HSE06-D3//r2SCAN+rVV10 gives the N$_{2}$H$_{4}$/amorphous InGaZnO$_{4}$ adsorption system with a bare substrate (molecularly adsorbed at 0.86 per nm²) (remark: not checked against measurements; one small patch, and a learned potential made the glass) a ΔE$_{ads}$ (negative means binding) of -2.07 eV.